Calculated properties

Formula & Theory & Remark & Result \\
\hline
Ti(CH2)(CH3)Cp2 adsorbed on Al-terminated Al3Ti(110) & optB88-vdW//rev-vdW-DF2 & the same calculation in rev-vdW-DF2 missed its lab check & formation energy, ΔE$_{form}$, using solid Ti, CH$_4$ gas and H$_2$ gas as references 10.49 eV \\
Al(N(CH3)2) adsorbed on Mo(110) & optB88-vdW//rev-vdW-DF2 & the same calculation in rev-vdW-DF2 missed its lab check & energy of formation from Al(s), CH$_4$(g), NH$_3$(g) and H$_2$(g) 0.01 eV \\